Calculated properties

r²SCAN on HSE06 geometries run on wurtzite aluminium nitride (space group P6₃mc), zirconium substitutional on aluminum complexed with an aluminum vacancy defect (Zr_{Al}–v_{Al}), charge -1, spin 1/2, about C1 symmetry, nucleus: N with 4 Al at 1.89 to 1.90 Å, 2.89 Å from the atom with the most spin, the lower in isotropic coupling's size of 2 such (remark: in a test radical the isotropic part was over 25% off the all-electron value) finished: isotropic ¹⁴N hyperfine coupling a = 4.68 MHz, axial ¹⁴N hyperfine coupling b (A∥ = a + 2b) = 2.11 MHz
DD-PBE0 on HSE06 geometries run on h-BN (space group P63/mmc), O on N's site next to interstitial H, at the measured lattice, charge +1, spin 1/2, about Cs symmetry, nucleus: N with 3 B at 1.44 to 1.46 Å, 2.16 Å from the atom with the most spin, mean of 2 alike finished: isotropic ¹⁴N hyperfine coupling a = 12.5 MHz, axial ¹⁴N hyperfine coupling b (A∥ = a + 2b) = 7.75 MHz, quadrupole coupling eQVzz/h of ¹⁴N = 0.74 MHz, net spin on the atom (in its Voronoi cell) = 0.138 electrons
PBEsol on HSE06 geometries run on wurtzite gallium mononitride, manganese substitutional on gallium complexed with a scandium substitutional on gallium (Mn_{Ga}–Sc_{Ga}), charge 0, spin 2, about Cs symmetry, nucleus: N with 3 Ga at 1.95 Å and 1 Mn at 2.04 Å, 2.04 Å from the atom with the most spin finished: isotropic ¹⁴N hyperfine coupling a = 3.62 MHz, axial ¹⁴N hyperfine coupling b (A∥ = a + 2b) = 0.73 MHz, quadrupole coupling eQVzz/h of ¹⁴N = -1.09 MHz, net spin on the atom (in its Voronoi cell) = 0.093 electrons